First-principles data

We ran DFT (r2SCAN) on ErPdIn [P6̄2m, #189] and found that its D_calc is 10.16 g/cm^3, its energy relative to competing phases is -33 meV per atom and its N(EF) is 0.71 per eV per atom.
We ran PBE0 on DyAlO3 [Pnma] and found that its enthalpy of formation is -3.50 eV atom⁻¹. When it is measured, the formation enthalpy is -1794.6 kJ/mol (perovskite, 298 K).
We ran DFT (r2SCAN) on Ca₂Pd₂Bi [Immm, #71] and found that its hyperbolic bandwidth is 1.03 eV, its CIE 1976 a,b chroma is 8, its CIELAB lightness is 77, its color coordinate a* is -2, its b* color value (+ yellow, − blue) is 8 and its smallest principal value of ħω_p is 0.65 eV.
When Pd₄Al [P2₁3, #198] is calculated with DFT (r2SCAN), the bulk elastic modulus is 177 GPa.